We ran r²SCAN on cubic LiV3O4 (Pm-3m) and found that its largest local moment is 1.87 Bohr magnetons, its magnetic polarization J is 0.00 T, its magnitude of the spin polarization at the Fermi level is 0.00 % and its energy change from FM to the most stable non-FM ordering is -322 meV per magnetic atom.
We ran r²SCAN on tetragonal AcFe9Si4 (I4/mcm) (remark: the magnetic order is undecided) and found that its largest local moment is 2.64 Bohr magnetons, its magnetic polarization J is 1.34 T, its magnitude of the spin polarization at the Fermi level is 12 % and its energy change from FM to the most stable non-FM ordering is 0.0 meV per magnetic atom.
We ran r²SCAN on tetragonal Ac2CoO4 (I4/mmm) and found that its largest local moment is 2.40 Bohr magnetons and its magnetic polarization J is 0.00 T.
When hexagonal Zr2Fe3Ni (P6_3/mmc) is calculated with r²SCAN (remark: the magnetic order is undecided), the largest local moment is 2.50 Bohr magnetons, the magnetic polarization J is 0.00 T, the magnitude of the spin polarization at the Fermi level is 0.00 % and the energy change from FM to the most stable non-FM ordering is -1 meV per magnetic atom.
When cubic TaNi6Be (Fm-3m) is calculated with r²SCAN (remark: the magnetic order is undecided), the largest local moment is 0.12 Bohr magnetons, the magnetic polarization J is 0.07 T, the magnitude of the spin polarization at the Fermi level is 72 % and the energy change from FM to the most stable non-FM ordering is 3 meV per magnetic atom.
When triclinic GdMg3(BF4)8 (P-1) is calculated with r2SCAN+rVV10 (remark: the magnetic order is undecided), the largest local moment is 7.08 Bohr magnetons, the magnetic polarization J is 0.19 T and the energy change from FM to the most stable non-FM ordering is 0.0 meV per magnetic atom.
When triclinic Ni3Pt5 (P-1) is calculated with r²SCAN (remark: the magnetic order is undecided), the largest local moment is 1.08 Bohr magnetons, the magnetic polarization J is 0.00 T, the magnitude of the spin polarization at the Fermi level is 0.00 % and the energy change from FM to the most stable non-FM ordering is -2 meV per magnetic atom.
We ran r²SCAN on monoclinic NaTi6O12 (C2/m) (remark: the magnetic order is undecided) and found that its largest local moment is 0.15 Bohr magnetons, its magnetic polarization J is 0.05 T, its magnitude of the spin polarization at the Fermi level is 94 % and its energy change from FM to the most stable non-FM ordering is 3 meV per magnetic atom.